Simulation summary

[TASK on r2SCAN+rVV10 geometries] zero-bias MIM junction of FE ZrO2(001) (Pca2_1) with Mo(110) on both sides, 8 cation planes, bcc Mo electrodes strained to the film, abrupt interfaces, single domain, P relative to cubic fluorite, top interface with 1/2 O removed and 1/2 N added per outermost cation, P pointing toward the top interface (remark: the same calculation in HSE06 missed its lab check): electron Schottky barrier height with polarization pointing away from the interface = 1.60 eV, n-type Schottky barrier with polarisation pointing towards the interface = 0.75 eV, depth of the valence-band maximum below the electrode Fermi level (P away from the interface) = 3.54 eV, hole barrier height for polarization directed toward the interface = 4.39 eV
[r2SCAN molecular dynamics] clean (100) surface of TiN, one impact of a neutral 35 eV Ar atom, normal incidence, aimed 0.1 Å from the highest Ti atom, along a line passing 0.10 Å from Ti 0.2 Å below the top and 0.10 Å from N 2.2 Å below the top, slab at 0 K, depths measured down from the host's highest atom, negative above it (remark: one trajectory, not a mean): kinetic energy of the impinging particle at a simulation time of 37.7 fs = 2.19 eV, kinetic energy of the impinging particle at a simulation time of 55.4 fs = 3.27 eV, kinetic energy of the impinging particle at a simulation time of 71.8 fs = 3.54 eV, kinetic energy of the impinging particle at a simulation time of 88.1 fs = 3.59 eV, kinetic energy of the impinging particle at a simulation time of 104.8 fs = 3.57 eV, kinetic energy of the impinging particle at a simulation time of 119.7 fs = 3.56 eV
[a mean-field microkinetic model on rev-vdW-DF2 (worse than guessing on published processes)] thermal ALD of Ru on Ru(0001) from RuCl4, then H2O, doses: 10 Pa for 2 s then 100 Pa for 10 s, with 5 s purges (remark: this model missed its lab check; whether it grows is reversed if a metal atom can join or leave the film with one halogen; no growth of Ru, with solid RuO2 favoured; that may be false, as this functional puts deposition too far uphill; not yet steady): net Ru loading per cycle at T = 200 °C = 0.016 atoms/nm²
[DD-PBE0 + transition-state theory with r2SCAN prefactors] O-vacancy defect in an a-In-Zn-O film composition of In:Zn = 1:5 (atomic), avg. over sites (remark: a learned potential made the glass; not checked against measurements; only 8 of 24 sites gave a value; in r2SCAN it would probably ionise first at most sites; a larger cell would probably lower r2SCAN's barrier at most sites): common logarithm of the vacancy jump frequency in s⁻¹ over the lowest barrier, charge state 0, at 100 °C = -5.5, common logarithm of the vacancy jump frequency in s⁻¹ over the lowest barrier, charge state 0, at 250 °C = 0.0, common logarithm of the vacancy jump frequency in s⁻¹ over the lowest barrier, charge state 0, at 400 °C = 3.0
[DFT-r2SCAN] Be interstitial in a-ZrB2, largest-void insertion with ionic relaxation, mean of the per-site values (remark: a learned potential made the glass): Be magnetic moment at the saddle point of the easiest hop = 0 μ_B, distance between Be and the closest neighboring atom at the saddle point of the lowest-barrier jump = 1.83 Å
[TASK] As vacancy near the pseudomorphic Al0.25Ga0.75As/GaAs(001) interface, 0.7 Å into the GaAs from interface 1, site bonded to 4 Ga (remark: one site in one model; one charge is only metastable; the same calculation in HSE06 missed its lab check): +3/+2 trap level above the GaAs valence band edge = -0.07 eV, +3/+1 trap level above the GaAs valence band edge = -0.23 eV, +2/+1 trap level above the GaAs valence band edge = -0.40 eV
[LAK with a full core hole on r2SCAN geometries] a-InGaZnO (In:Ga:Zn = 2:1:2), O atom (neighbours Zn at 1.93 Å (which has 4 O), In at 2.09 Å (5 O), In at 2.09 Å (5 O), In at 2.41 Å (6 O)), defect-free, melt-quenched sample 2, broadened by 1 eV, energy scale aligned to the experimental peak of ZnO (remark: not checked against measurements; a learned potential made the glass): O K-edge absorption cross section at the 1st of 4 peaks = 0.73 Mb, σ_abs at O K-edge peak 2 of 4 = 0.75 Mb, maximum cross-section of the 3rd of 4 peaks in the O K-edge absorption spectrum = 0.76 Mb, cross section at the 4th of 4 maxima in the O K-edge XANES = 0.44 Mb
[TASK] H interstitial near the interface between HfO2 and In-terminated InP(001), 4.5 Å into the InP from interface 2, the lower cation-terminated (001) face of InP against HfO2, bonded to 1 H at charge +1, bonded to 1 In at charge -1 (remark: one site in one model; the defect moves or rebonds away from this site; its depth differs with its charge; the same calculation in HSE06 missed its lab check): spacing of the (q/q−1) and (q+1/q) charge transition levels, U_eff = ε(q/q−1) − ε(q+1/q), at q = 0 = -2.94 eV
[rev-vdW-DF2] HfO2(001) (monoclinic, clean surface), ordered monolayer of the sulfonic acid C10H5F17O3S (R-SO3H → RSO3* + H*, R = 1H,1H,2H,2H-perfluorodecyl, H* on a surface anion), grafting density 1.9 molecules/nm², 1 per simulation cell (remark: includes a rearrangement of the surface): number of gauche defects in the chains = 0 per cell, mean number of adsorbate–substrate bonds = 2 per molecule, bond length ⟨r(O_mol–Hf_surf)⟩ = 2.21 Å
[HSE06 (partly with r2SCAN force constants) + T-matrix and Boltzmann transport] α-Al2O3, Se_{O} defect, q = +4, Se relaxed off-site to a vacancy–interstitial-like geometry, no electron–phonon scattering, isotropic average (remark: the same calculation in r2SCAN missed its lab check on dopants that give free carriers; the defect's scattering is probably a little low): defect concentration giving Δκ_L/κ_L,0 = −10% at 300 K = 1.1e+19 cm^-3, defect concentration giving Δκ_L/κ_L,0 = −50% at 300 K = 1.7e+20 cm^-3
[r2SCAN on r2SCAN+rVV10 geometries] (0001)-oriented hexagonal La2O3 with a hydroxylated surface carrying 10.0 OH sites per nm², Mo atom (bonded to 2 O and 2 Cl, and to 2 O of the surface) of intact adsorbed MoO2Cl2, coverage = 0.83/nm2 (remark: one of several forms of this termination; the surface is metastable, as it has a lower form; partly dissociated, with a bond stretched by over 18%; a bond of the surface opens): net Bader charge of the molybdenum atom in the ground state = 2.60 e
[r2SCAN+rVV10 with HSE06 band edges] α-Sb2Te3, Li_{Sb} defect (remark: a further charge may be stable; this method missed its lab check): highest stable charge state = 0.00 e, lowest stable charge state = -2 e
[r2SCAN+rVV10] isolated Cd atom on substrate-free 1T-ZrS2 single layer with a cross-layer S vacancy pair on nearest-neighbour top and bottom sites (remark: not checked against measurements; the empty opening is metastable): barrier to cross the sheet from its landing position = 1.63 eV
[r2SCAN+rVV10] bare InAs(110) slab, etch step Br2(g) → Br (on 1 As) + Br (on 1 In) (Br2 breaking its Br-Br bond), in-plane cell area of 1.57 nm² (remark: the saddle may be that of another motion): TS bond distance of the Br–Br bond cleaved in the reaction = 2.60 Å
[DD-r2SCAN] β-Ga2O3, Hf_{Ga}-N_{O} associate, lowest-energy configuration for each charge state (remark: the pair may not be bound; the supercell may bias an open shell's anisotropy; not checked against measurements): min eig(P_ij), elastic dipole tensor, q = +1, E_F − E_VBM = 0 (positive for expansion) = 9.7 eV, middle eigenvalue of the elastic dipole tensor, charge state +1, E_F at the valence band maximum (positive for lattice expansion) = 13.1 eV, P_1 in the +1 charge state for E_F = E_v (elastic dipole principal values ordered P_1 ≥ P_2 ≥ P_3, positive for dilatation of the crystal) = 14.9 eV
[DFT-HSE06] beta-Si3N4 (P63/m, No. 176), Se_{N} defect, charge -2, spin 1/2, on the N site with 3 Si at a mean 1.74 Å, about C1 symmetry, nucleus: Se with 3 Si at 2.33 to 2.75 Å, part of the defect, 2.33 Å from the atom with the most spin (remark: this charge is never the stable one): net unpaired spin inside the atomic Voronoi polyhedron = 0.139 electrons, s-projected spin magnetization within the atom's PAW sphere = 0.002 electrons, net p-electron spin within the atom's projector augmented-wave sphere = 0.091 electrons, d-orbital spin population in the atom's PAW sphere = 0.003 electrons